DFT results

Li5AgCu4 [Cmmm, #65] by r2SCAN meta-GGA (remark: without LO-TO splitting) => top zone-centre optical mode 446 cm⁻¹
LuHfZr2 [Cmmm, #65], in the ScHfZr2 lattice by HSE12s => calculated band-gap energy 0.00 eV
CaGe4O9 [C2, #5] by DFT (PBEsol) => heat of formation -1.96 eV atom⁻¹
Ag3In [P63/mmc, #194], in the Pd3In lattice by DFT-LDA => mean density of states in a window of roughly ±0.2 eV centred on EF 0.272 states/eV per atom